First-principles data

We ran RPBE ΔSCF on r2SCAN+rVV10 geometries on a C atom (in CH3; bonded to 3 H, and to Ru of the surface) of reacted ZnMe2 (split into CH3Zn (on Ru) and CH3 (on Ru)) on Ru(0001) surface with a 1/4 ML p(2×2) oxygen adlayer in hcp hollow sites (surface coverage 0.99 nm⁻²) (remark: not checked against measurements; other products may be lower) and found that its ΔBE C 1s + φ (ref. C bonded to 3 H and Zn in gaseous ZnMe2, φ of the adsorbate-free surface) is -2.09 eV. We ran RPBE ΔSCF on r2SCAN+rVV10 geometries on a surface Ti atom (bonded to H and 5 N; 0.1 Å below the adsorbate-free surface's top heavy atom) beside reacted SiH3Cl (split into SiH3 (on N and Ti) and Cl (on Ti)) on clean (100) surface of TiN (surface coverage 0.86 nm⁻²) (remark: its lab check passed, but had no case like this; its calibration, in a metal, may not carry over; other products may be lower) and found that its BE(Ti 2p3/2) relative to the Fermi edge with single-line experimental calibration is 454.70 eV. We ran rev-vdW-DF2 on C5H6(ad) → C5H5(ad) + H(ad) on NiAl(100) (Al-terminated) (remark: not checked against measurements) and found that its ΔE_rxn (species adsorbed separately) is -0.10 eV. When an O atom (bonded to 3 In and 1 Zn; 3.57 Å from the defect) at interstitial H (charge +1; as a hydroxyl; nearest metals In at 2.6 Å, In at 2.8 Å, In at 2.9 Å, In at 2.9 Å and In at 3.1 Å) in amorphous In-Zn-O with In:Zn = 5:1 is calculated with HSE06 on r2SCAN geometries (remark: such values missed their lab check; a learned potential made the glass), the C_Q (e²qQ/h) of ¹⁷O is -2.32 MHz. When P on Si's site next to interstitial H in HfSiO4 [I41/amd] (charge -1, spin 1/2, about C1 symmetry, nucleus: O with 1 Si at 1.63 Å and 2 Hf at 2.12 to 2.27 Å, 3.17 Å from the atom with the most spin) is calculated with r2SCAN on HSE06 geometries (remark: this charge is never the stable one), the local spin population from Voronoi analysis is 0.030 electrons. We ran rev-vdW-DF2 on the reaction Al(CH3)2Cl* → Al(CH3)Cl* + CH3* on Al/Sc-terminated Al3Sc(111) precovered with 5.2 I per nm² (1.16 nm² of surface per periodic cell) (remark: this method missed its lab check on clean surfaces' barriers; the layer rearranges into a higher form than its reference, and a lower one may exist) and found that its forward activation barrier from the adsorbed reactant is 0.76 eV and its coverage-induced shift of the transition-state energy from its clean-surface value, both relative to the gas phase is 0.86 eV. When the gas-phase ion-pair formation e⁻ + S(NEtMe)2 → S(NEtMe)⁻ + NEtMe⁺ (rearranged) + e⁻ is calculated with CCSD(T)//ωB97X-D3(BJ) (remark: not checked against measurements), the thermochemical reaction threshold ΔE(0 K) is 6.01 eV. We ran LAK on r2SCAN geometries on an O atom (bonded to 2 In and 1 Ga; 2.42 Å from the defect) at interstitial H (charge -1; as a hydroxyl; nearest metals Ga at 2.4 Å, Ga at 2.6 Å, In at 2.7 Å, Ga at 2.9 Å and In at 2.9 Å) in amorphous In-Ga oxide (In:Ga = 1:2) (remark: such values missed their lab check; a learned potential made the glass; metals trap two of the electrons, and in HSE06 such forms are almost never as stable as charge +1; includes a lasting rearrangement of the glass) and found that its C_Q (e²qQ/h) of ¹⁷O is 3.65 MHz. We ran r2SCAN+rVV10 on the reaction O-H* + ZnEt2 → O-ZnEt* + C2H6 (first ligand exchange) on m-ZrO2(-111) carrying 2.3 terminal OH/nm², 2.3 bridging OH/nm² and 2.3 H2O/nm² (cell cross-section 1.33 nm² parallel to the surface) (remark: not checked against measurements) and found that its adsorption energy prior to reaction, negative for binding is -1.08 eV and its best-site reaction energy including product desorption, from separated reactants to separated products (best of the sites found) is -1.99 eV. We ran HISS on an In-on-Hf substitution (In_Hf) in ferroelectric orthorhombic hafnium dioxide (total spin moment of 0 μB in the -1 charge state and 1 μB in the -2 charge state) (remark: one charge is never the lowest (negative U)) and found that its configuration coordinate displacement ΔQ for the -1/-2 transition is 2.42 amu^½ Å and its max. atomic displacement, -1/-2 is 0.29 Å. When a single Ta adatom at a close-packed step on vicinal Ir(100) is calculated with transition-state theory on PBEsol with r2SCAN+rVV10's prefactor (remark: the same calculation in r2SCAN+rVV10 missed its lab check on barriers; the prefactor is assumed, and may be tenfold off), the exchange rate per path for step descent at 25 °C is 6.8e-12 s⁻¹, the exchange rate per path for step descent at 100 °C is 3.6e-07 s⁻¹, the exchange rate per path for step descent at 250 °C is 0.089 s⁻¹ and the exchange rate per path for step descent at 400 °C is 87 s⁻¹. When the band of the Si-O stretch of OH bonded to Hf and Si (one mode per cell) at the reacting site before the step O-H* + O-HfI3* → (O)2HfI2* + HI (earlier: HfI4 binds at O-H and loses I as HI) on a-SiO2 (4.1 OH/nm²) (cell covering 1.5 square nanometres) is calculated with DFT-PBEsol (remark: one small patch, and a learned potential made the glass), the average length of the bonds undergoing the stretching vibration is 1.670 Å. When a Cl atom (bonded to Al of the surface) of reacted BCl3 (split into BCl2 (on Al and O) and Cl (on Al)) on pristine surface of amorphous Al2O3 (surface coverage 0.90 nm⁻²) is calculated with PBEsol ΔSCF on r2SCAN+rVV10 geometries (remark: its lab check passed, but had no case like this; one small patch, and a learned potential made the glass; other products may be lower), the binding energy Eb of the chlorine 2p3/2 level with respect to the vacuum level of the surface without adsorbates (calibrated to one measured line) is 204.33 eV. When an Ag-on-Si substitution (Ag_Si) in tetragonal GeSi3 [P-4m2] (chemically ordered alloy, 2g lattice site, coordination shell of 2 Si and 2 Ge with mean radius 2.38 Å) is calculated with DD-RSH-CAM (remark: less sure for a partly filled d or f shell; this method missed its lab check), the (0/1-) charge transition level below the CBM is 0.29 eV. We ran r2SCAN on r2SCAN+rVV10 geometries on a freestanding (-111)-oriented monoclinic HfO2 (P21/c) thin film with a thickness of 6 cation layers (with 2 H2O taken up on each face, doped with 1 Al for Hf and 1 interstitial H per 44 Å² cell, dopants in the outermost cation layer) (remark: the same calculation in r2SCAN+rVV10 missed its lab check) and found that its energy of segregation from the centre of the film (negative if exothermic) is -0.841 eV per Al. When an O atom (bonded to 3 In and 1 Ga; 2.46 Å from the defect) at interstitial H (charge -1; as H on metal; nearest metals In at 1.7 Å, In at 2.0 Å, In at 3.0 Å, In at 3.3 Å and In at 3.4 Å) in amorphous In-Ga-O with In:Ga = 3:1 is calculated with DFT-r2SCAN (remark: not checked against measurements; a learned potential made the glass; usually not the lowest form at this charge; without the cell's charged background, about 0.2 eV higher per unit of positive charge; with the core hole its sign may differ), the O 1s XPS binding energy shift (initial-state approximation) referenced to the mean of all O sites in the defect-free film is -0.03 eV and the O 1s BE shift (initial state only, same atom, defective minus pristine) is -0.02 eV. We ran ωB97M-V/SMD//B3LYP-D4 on the wet-etch step in which water cleaves the Sc-O bond of Sc(OH)2(H2O)-OSi(OH)3 (cluster model of Sc silicate) (+3 explicit H2O, pure H2O, hydrolysis) (remark: this method missed its lab check; the metal has fewer neighbors than in many solids, so may react far more easily than its film; the metal may hold too few waters; ωB97M-V's barriers on metals are below measured ones; forms with a further bridge, which can be much lower, were left out) and found that its overall free-energy barrier ΔG‡ (25 °C, largest climb from the reactants or any earlier minimum) is 55.0 kJ/mol and its common logarithm of the transition-state theory (TST) rate per bond per second in pure water at 25 °C is 3.1. We ran r2SCAN on HSE06 geometries on a Zn-on-La substitution (Zn_La) in A-lanthanum(III) oxide (charge 0, spin 1/2, about Cs symmetry, nucleus: Zn with 4 O at 2.00 to 2.11 Å, part of the defect, 3.33 Å from the atom with the most spin) (remark: a lower, rearranged state exists) and found that its zinc-67 nuclear quadrupole coupling constant (NQCC) is 23.5 MHz and its local spin population from Voronoi analysis is -0.003 electrons. We ran optB88-vdW//rev-vdW-DF2 on the reaction Ti(CH3)Cl3* + Al* → Ti(CH3)Cl2* + AlCl* on Al-terminated γ-TiAl(110) precovered with 17.5 Al per nm² (1.37 nm² of surface per periodic cell) (remark: the same calculation in rev-vdW-DF2 missed its lab check on clean surfaces' barriers; only an estimate, as no saddle converged; it binds differently on the clean surface; the top lies below the separated reactants or products) and found that its coverage-induced shift of the transition-state energy from its clean-surface value, both relative to the gas phase is 1.40 eV. When a W-on-Si substitution (W_Si) in zinc-blende silicon carbide (total spin moment of 1 μB in the +1 charge state and 2 μB in the 0 charge state) is calculated with r2SCAN + one-dimensional multiphonon theory with HSE06 coupling (remark: from an extrapolated curve; other routes probably dominate; such values missed their lab check badly, and real capture can be far faster), the direct multiphonon-emission cross section for conduction-band electron capture at 300 K, q = +1 is 3.5e-19 cm². We ran r2SCAN with HSE06 band edges on an Ir-on-Zn substitution (Ir_Zn) in ZnO (zinc(II) oxide) (dopant-favourable growth limit, (Δμ_Ir, Δμ_Zn) = (0, -1.86) eV with respect to the elements) (remark: not checked against measurements) and found that its defect formation energy at the valence band maximum (q = +1) is 1.55 eV. We ran harmonic transition-state theory on RPBE//rev-vdW-DF2 on the reaction Rh(acac)(cod)* → Rh(acac)* + cod* on Rh(111) precovered with 15.9 Zn per nm² (1.57 nm² cell, acac: acetylacetonate, cod: 1,5-cyclooctadiene) (remark: only an estimate, as no saddle converged; may be too fast, as any rise to the separated fragments isn't counted; the reactant is unbound in this method, so this means little) and found that its log10 of the rate constant of the forward reaction in s⁻¹ at 200 °C is -8.4, its log10 of the rate constant of the forward reaction in s⁻¹ at 300 °C is -4.4 and its log10 of the rate constant of the forward reaction in s⁻¹ at 400 °C is -1.6. When SiH(OH)2-NHSiH3 + HO2⁻ (O-O intact) in aqueous solution, Si-N bond cleavage (silicon nitride cluster model) (associative pathway, 3 additional explicit waters, etchant concentration 1 mol/L) is calculated with ωB97M-V/C-PCM//B3LYP-D4 (remark: this method missed its lab check), the G_rel of the product complex (25 °C, reference: infinitely separated reactants) is -30.8 kJ/mol. When the reaction La-O + HCl → La-Cl + H-O of one molecule with one La-O bond in a-La2Hf2O7 (single typical site, bond length 2.55 Å, first shell of target La: 8 O, of leaving O: 2 Hf and 2 La, angles to the bond at O: 95°, 99°, 129°) is calculated with rev-vdW-DF2 on r2SCAN+rVV10 geometries (remark: the same calculation in r2SCAN+rVV10 missed its lab check on reaction energies; a learned potential made the glass; other bonds change too; the search is unsure in glasses with a metal; the molecule falls apart with no barrier; the attacked bond doesn't fully break), the E(product) − E(empty glass) − E(free molecule) is -0.72 eV.